Simulation summary

neutral complex [PbCl(OH)(H2O)2] in water, seesaw geometry, singlet state; B3LYP-D4/C-PCM with 12 explicit outer waters; av. Pb–Cl bond distance 2.769 Å; mean Pb–O(hydroxido) bond length 2.271 Å; average lead–water bond length 2.641 Å; number of solute–H···OH₂ hydrogen bonds to the outer waters 5; number of hydrogen bonds accepted from outer-sphere water molecules 5